DFT results

lithium barium scandium bromide (LiBaScBr6) (P-31c, No. 163) by r2SCAN+rVV10 → field gradient Vzz (Li) 0.00 ×10²¹ V/m², field gradient Vzz (Ba) -1.90 ×10²¹ V/m², field gradient's asymmetry (Ba) 0.00, quadrupole coupling size (Ba) 10.9 MHz, highest NQR line (Ba) 5.43 MHz, field gradient Vzz (Sc) -0.21 ×10²¹ V/m²
delta-AlO2H (Pmn2_1, No. 31) by r2SCAN → electron mass (along a) 0.40 m_e, electron mass (along c) 0.40 m_e, electron mass (along b) 0.42 m_e
francium lutetium oxide (FrLuO2) (P6_3/mmc, No. 194) by r2SCAN → hole mass (in the ab plane) 2.4 m_e, hole mass (along c) 0.62 m_e
C16H16N2O4Zn (P2/c, No. 13) by r2SCAN+rVV10 → hydrostatic bulk modulus 9.1 GPa
C22H18CuN2O18Yb2 (P-1, No. 2) by r2SCAN+rVV10 → electrons per atom (filled shells, O 2p) 4.7, band centre from the valence band top (filled shells, O 2p) -3.85 eV
cesium calcium chromium hydride (CsCa2Cr2H11) (I4/mmm, No. 139) by r2SCAN → electron mass (in the ab plane) 1.2 m_e, electron mass (along c) 4.7 m_e
Ce4CmO9 (Imm2, No. 44) by r2SCAN+U → nearest neighbours (Ce–O) 2.25 Å, nearest neighbours (Cm–O) 2.28 Å
titanium ruthenium rhodium antimonide (TiRuRhSb) (I-4m2, No. 119) by r2SCAN → quadrupole coupling size (Sb) 41.5 MHz, highest NQR line (Sb) 12.5 MHz
Y2Ni4GeP3 (P-4m2) by r2SCAN → mean Bader basin volume (Y) 14.1 Å³, mean Bader basin volume (Ni) 12.4 Å³, mean Bader basin volume (Ge) 15.1 Å³, mean Bader basin volume (P) 17.2 Å³
Mn3SbO8 (P63mc) by r2SCAN+U → mean Bader basin volume (Mn) 7.1 Å³, mean Bader basin volume (Sb) 9.2 Å³, mean Bader basin volume (O) 12.9 Å³
Zr6IrGa2 (P-62m) by r2SCAN (remark: metallic, and in good metals electrons carry most of the heat) → bulk over shear modulus 2.15, longitudinal sound speed 4.88 km/s, transverse sound speed 2.61 km/s, mean sound speed 2.92 km/s, Debye temperature 318 K, minimum lattice thermal conductivity 0.75 W/(m K)
intermetallic Ba6Pt2Ag (R3, No. 146) by r2SCAN → elastic constant (C15) -1.5 GPa
thallium cerium tin telluride (Tl2CeSnTe4) (P2/m, No. 10) by HSE06 → sizes of the largest moments within atomic spheres (Ce) 1.01 μB
CrNH3F3 (Aem2, No. 39) by r2SCAN+U+rVV10 shifted to the HSE06 gap → refractive index at long wavelengths 1.56, electronic permittivity 2.44, refractive index at 589 nm 1.58, birefringence at long wavelengths 0.049, birefringence at 589 nm 0.053, Abbe number 60
strontium rhodium plutonium oxide (Sr2RhPuO6) (P2_1/c, No. 14) by r2SCAN → energy above hull 0.0 meV/atom, cohesive energy 5.58 eV/atom, density 7.55 g/cm³, formation energy with spin-orbit coupling -2.685 eV/atom
platinum gallium germanide (PtGaGe) (F-43m, No. 216) by r2SCAN → formation energy -0.49 eV per atom